Simulation summary

We ran scalar-relativistic PBE0 on a neutral V atom interacting with a neutral La atom in vacuum (lowest electronic state found, head-on collision, by centre-of-mass energy) (remark: not checked against measurements) and found that its distance of closest approach at 1000 eV is 0.612 Å and its distance of closest approach at 3000 eV is 0.438 Å.
When an isolated pair of neutral N and Cu atoms (lowest electronic state found, head-on collision, by centre-of-mass energy) is calculated with scalar-relativistic LDA (remark: not checked against measurements), the distance of closest approach at 1 eV is 1.290 Å, the distance of closest approach at 3 eV is 1.234 Å, the distance of closest approach at 10 eV is 1.113 Å, the distance of closest approach at 30 eV is 0.944 Å, the distance of closest approach at 100 eV is 0.723 Å and the distance of closest approach at 300 eV is 0.542 Å.
We ran scalar-relativistic LDA on an isolated pair of neutral Na and P atoms (lowest electronic state found, head-on collision, by centre-of-mass energy) (remark: not checked against measurements) and found that its distance of closest approach at 1 eV is 1.865 Å, its distance of closest approach at 3 eV is 1.702 Å, its distance of closest approach at 10 eV is 1.373 Å, its distance of closest approach at 30 eV is 1.063 Å, its distance of closest approach at 100 eV is 0.789 Å and its distance of closest approach at 300 eV is 0.584 Å.
We ran scalar-relativistic MP2 on a neutral Ca atom interacting with a neutral Mn atom in vacuum (lowest electronic state found, head-on collision, by centre-of-mass energy) (remark: not checked against measurements; less sure, as one determinant describes the pair poorly) and found that its distance of closest approach at 3 eV is 2.125 Å.
We ran scalar-relativistic LDA on an isolated pair of neutral Sb atoms (lowest electronic state found, head-on collision, by centre-of-mass energy) (remark: not checked against measurements) and found that its distance of closest approach at 1 eV is 1.942 Å, its distance of closest approach at 3 eV is 1.880 Å, its distance of closest approach at 10 eV is 1.733 Å, its distance of closest approach at 30 eV is 1.522 Å, its distance of closest approach at 100 eV is 1.244 Å and its distance of closest approach at 300 eV is 0.998 Å.
When a neutral P atom interacting with a neutral Sr atom in vacuum (lowest electronic state found, head-on collision, by centre-of-mass energy) is calculated with scalar-relativistic CCSD(T) (remark: not checked against measurements), the distance of closest approach at 1 eV is 2.103 Å, the distance of closest approach at 3 eV is 1.918 Å, the distance of closest approach at 10 eV is 1.633 Å, the distance of closest approach at 30 eV is 1.344 Å, the distance of closest approach at 100 eV is 1.049 Å and the distance of closest approach at 300 eV is 0.769 Å.
We ran scalar-relativistic CCSD(T) on a neutral Ar atom interacting with a neutral Tl atom in vacuum (lowest electronic state found, head-on collision, by centre-of-mass energy) (remark: not checked against measurements) and found that its distance of closest approach at 300 eV is 0.873 Å and its distance of closest approach at 1000 eV is 0.630 Å.
When a neutral F atom interacting with a neutral Si atom in vacuum (lowest electronic state found, head-on collision, by centre-of-mass energy) is calculated with scalar-relativistic Hartree-Fock (remark: not checked against measurements), the distance of closest approach at 1 eV is 1.213 Å, the distance of closest approach at 3 eV is 1.172 Å, the distance of closest approach at 10 eV is 1.077 Å, the distance of closest approach at 30 eV is 0.941 Å, the distance of closest approach at 100 eV is 0.753 Å and the distance of closest approach at 300 eV is 0.523 Å.
We ran scalar-relativistic PBE0 on a neutral Si atom interacting with a neutral La atom in vacuum (lowest electronic state found, head-on collision, by centre-of-mass energy) (remark: not checked against measurements) and found that its distance of closest approach at 1 eV is 1.884 Å, its distance of closest approach at 3 eV is 1.801 Å, its distance of closest approach at 10 eV is 1.626 Å, its distance of closest approach at 30 eV is 1.401 Å, its distance of closest approach at 100 eV is 1.106 Å and its distance of closest approach at 300 eV is 0.809 Å.
We ran scalar-relativistic LDA on a neutral Te atom interacting with a neutral Pt atom in vacuum (lowest electronic state found, head-on collision, by centre-of-mass energy) (remark: not checked against measurements; lacks spin-orbit coupling, which matters here) and found that its distance of closest approach at 1 eV is 1.837 Å, its distance of closest approach at 3 eV is 1.787 Å, its distance of closest approach at 10 eV is 1.671 Å, its distance of closest approach at 30 eV is 1.499 Å and its distance of closest approach at 100 eV is 1.258 Å.
When a neutral Ru atom interacting with a neutral Te atom in vacuum (lowest electronic state found, head-on collision, by centre-of-mass energy) is calculated with scalar-relativistic CCSD(T) (remark: not checked against measurements), the distance of closest approach at 1 eV is 1.925 Å, the distance of closest approach at 3 eV is 1.848 Å, the distance of closest approach at 10 eV is 1.690 Å, the distance of closest approach at 30 eV is 1.488 Å and the distance of closest approach at 100 eV is 1.226 Å.
When a neutral Ti atom interacting with a neutral Tl atom in vacuum (lowest electronic state found, head-on collision, by centre-of-mass energy) is calculated with scalar-relativistic Hartree-Fock (remark: not checked against measurements), the distance of closest approach at 300 eV is 0.889 Å, the distance of closest approach at 1000 eV is 0.650 Å and the distance of closest approach at 3000 eV is 0.462 Å.
When a neutral As atom interacting with a neutral Tl atom in vacuum (lowest electronic state found, head-on collision, by centre-of-mass energy) is calculated with scalar-relativistic LDA (remark: not checked against measurements; lacks spin-orbit coupling, which matters here), the distance of closest approach at 1 eV is 1.914 Å, the distance of closest approach at 3 eV is 1.817 Å, the distance of closest approach at 10 eV is 1.638 Å, the distance of closest approach at 30 eV is 1.424 Å and the distance of closest approach at 100 eV is 1.166 Å.
We ran scalar-relativistic CCSD(T) on a neutral Mn atom interacting with a neutral Cs atom in vacuum (lowest electronic state found, head-on collision, by centre-of-mass energy) (remark: not checked against measurements; less sure, as one determinant describes the pair poorly) and found that its distance of closest approach at 3 eV is 2.205 Å and its distance of closest approach at 10 eV is 1.741 Å.
We ran scalar-relativistic LDA on a neutral Ti atom interacting with a neutral Pd atom in vacuum (lowest electronic state found, head-on collision, by centre-of-mass energy) (remark: not checked against measurements) and found that its distance of closest approach at 1 eV is 1.590 Å, its distance of closest approach at 3 eV is 1.535 Å, its distance of closest approach at 10 eV is 1.414 Å, its distance of closest approach at 30 eV is 1.246 Å, its distance of closest approach at 100 eV is 1.017 Å and its distance of closest approach at 300 eV is 0.803 Å.
When a neutral Fe atom interacting with a neutral Cs atom in vacuum (lowest electronic state found, head-on collision, by centre-of-mass energy) is calculated with scalar-relativistic MP2 (remark: not checked against measurements), the distance of closest approach at 1 eV is 2.143 Å, the distance of closest approach at 100 eV is 1.095 Å, the distance of closest approach at 300 eV is 0.865 Å, the distance of closest approach at 1000 eV is 0.624 Å and the distance of closest approach at 3000 eV is 0.4487 Å.
When a neutral P atom interacting with a neutral Ar atom in vacuum (lowest electronic state found, head-on collision, by centre-of-mass energy) is calculated with scalar-relativistic ωB97M-V (remark: not checked against measurements), the distance of closest approach at 1 eV is 2.464 Å, the distance of closest approach at 3 eV is 1.888 Å, the distance of closest approach at 10 eV is 1.508 Å, the distance of closest approach at 30 eV is 1.237 Å, the distance of closest approach at 100 eV is 0.955 Å and the distance of closest approach at 300 eV is 0.669 Å.
When a neutral Ne atom interacting with a neutral Fe atom in vacuum (lowest electronic state found, head-on collision, by centre-of-mass energy) is calculated with scalar-relativistic Hartree-Fock (remark: not checked against measurements), the distance of closest approach at 1 eV is 2.075 Å, the distance of closest approach at 3 eV is 1.661 Å, the distance of closest approach at 10 eV is 1.352 Å, the distance of closest approach at 30 eV is 1.112 Å, the distance of closest approach at 100 eV is 0.829 Å and the distance of closest approach at 300 eV is 0.591 Å.
When an isolated pair of neutral Cl and Te atoms (lowest electronic state found, head-on collision, by centre-of-mass energy) is calculated with scalar-relativistic MP2 (remark: not checked against measurements), the distance of closest approach at 1000 eV is 0.590 Å.
When an isolated pair of neutral He and Xe atoms (lowest electronic state found, head-on collision, by centre-of-mass energy) is calculated with scalar-relativistic r²SCAN (remark: this method missed its lab check on noble gases' repulsion below 80 eV), the distance of closest approach at 1000 eV is 0.2927 Å and the distance of closest approach at 3000 eV is 0.1684 Å.
We ran scalar-relativistic CCSD(T) on an isolated pair of neutral Al and Sn atoms (lowest electronic state found, head-on collision, by centre-of-mass energy) (remark: not checked against measurements; the basis may hold a barely bound electron too tightly) and found that its distance of closest approach at 3000 eV is 0.3626 Å.
We ran scalar-relativistic r²SCAN on a neutral Ag atom interacting with a neutral Cd atom in vacuum (lowest electronic state found, head-on collision, by centre-of-mass energy) (remark: not checked against measurements) and found that its distance of closest approach at 1 eV is 2.117 Å, its distance of closest approach at 3 eV is 1.966 Å, its distance of closest approach at 10 eV is 1.740 Å, its distance of closest approach at 30 eV is 1.502 Å, its distance of closest approach at 100 eV is 1.222 Å and its distance of closest approach at 300 eV is 0.960 Å.
When a neutral Al atom interacting with a neutral Ca atom in vacuum (lowest electronic state found, head-on collision, by centre-of-mass energy) is calculated with scalar-relativistic r²SCAN (remark: not checked against measurements), the distance of closest approach at 1 eV is 2.117 Å, the distance of closest approach at 3 eV is 1.903 Å, the distance of closest approach at 10 eV is 1.548 Å, the distance of closest approach at 30 eV is 1.243 Å, the distance of closest approach at 100 eV is 0.937 Å and the distance of closest approach at 300 eV is 0.646 Å.
We ran scalar-relativistic CCSD(T) on an isolated pair of neutral Se and Pb atoms (lowest electronic state found, head-on collision, by centre-of-mass energy) (remark: not checked against measurements) and found that its distance of closest approach at 300 eV is 0.953 Å and its distance of closest approach at 1000 eV is 0.707 Å.
We ran scalar-relativistic r²SCAN on a neutral Ti atom interacting with a neutral Cd atom in vacuum (lowest electronic state found, head-on collision, by centre-of-mass energy) (remark: not checked against measurements) and found that its distance of closest approach at 300 eV is 0.827 Å, its distance of closest approach at 1000 eV is 0.602 Å and its distance of closest approach at 3000 eV is 0.4153 Å.
When a neutral Zr atom interacting with a neutral Sn atom in vacuum (lowest electronic state found, head-on collision, by centre-of-mass energy) is calculated with scalar-relativistic Hartree-Fock (remark: not checked against measurements), the distance of closest approach at 1000 eV is 0.700 Å and the distance of closest approach at 3000 eV is 0.4943 Å.
When a neutral Cl atom interacting with a neutral V atom in vacuum (lowest electronic state found, head-on collision, by centre-of-mass energy) is calculated with scalar-relativistic PBE0 (remark: not checked against measurements), the distance of closest approach at 1000 eV is 0.4683 Å and the distance of closest approach at 3000 eV is 0.3078 Å.
When a neutral N atom interacting with a neutral S atom in vacuum (lowest electronic state found, head-on collision, by centre-of-mass energy) is calculated with scalar-relativistic ωB97M-V (remark: not checked against measurements), the distance of closest approach at 1 eV is 1.163 Å, the distance of closest approach at 3 eV is 1.129 Å, the distance of closest approach at 10 eV is 1.047 Å, the distance of closest approach at 30 eV is 0.920 Å, the distance of closest approach at 100 eV is 0.731 Å and the distance of closest approach at 300 eV is 0.505 Å.
When a neutral K atom interacting with a neutral Au atom in vacuum (lowest electronic state found, head-on collision, by centre-of-mass energy) is calculated with scalar-relativistic PBE0 (remark: not checked against measurements), the distance of closest approach at 1000 eV is 0.627 Å and the distance of closest approach at 3000 eV is 0.4415 Å.
When a neutral Si atom interacting with a neutral Se atom in vacuum (lowest electronic state found, head-on collision, by centre-of-mass energy) is calculated with scalar-relativistic ωB97M-V (remark: not checked against measurements), the distance of closest approach at 1 eV is 1.570 Å, the distance of closest approach at 3 eV is 1.524 Å, the distance of closest approach at 10 eV is 1.409 Å, the distance of closest approach at 30 eV is 1.226 Å, the distance of closest approach at 100 eV is 0.950 Å and the distance of closest approach at 300 eV is 0.711 Å.
When an isolated pair of neutral Al and Ti atoms (lowest electronic state found, head-on collision, by centre-of-mass energy) is calculated with scalar-relativistic PBE0 (remark: not checked against measurements), the distance of closest approach at 1000 eV is 0.4281 Å and the distance of closest approach at 3000 eV is 0.2737 Å.
We ran scalar-relativistic Hartree-Fock on a neutral As atom interacting with a neutral La atom in vacuum (lowest electronic state found, head-on collision, by centre-of-mass energy) (remark: not checked against measurements) and found that its distance of closest approach at 1 eV is 2.147 Å, its distance of closest approach at 3 eV is 2.018 Å, its distance of closest approach at 10 eV is 1.787 Å, its distance of closest approach at 30 eV is 1.526 Å, its distance of closest approach at 100 eV is 1.210 Å and its distance of closest approach at 300 eV is 0.928 Å.